compound & space group & system & functional & remark & change in the work of rigid separation from the pure host value, per manganese atom [eV] & peak cohesive stress in unrelaxed cleavage, approximated by the stress at r2SCAN's peak-stress opening [GPa] & relative shift of the maximum traction from the pure-crystal value, estimated at the opening of maximum traction in r2SCAN [%] \\
\hline
cubic Mo & Im-3m & decohesion at a (100) layer of manganese atoms substituting for molybdenum, Mn coverage 2.52 atoms nm⁻² or 1 per 4 primitive 1×1 cells, no net cell charge, cleavage through a 1.58 Å interlayer gap & RPBE on rescaled r2SCAN geometries & not checked against measurements; may be of another magnetic state & -1.25 & 35.2 & -5.2 \\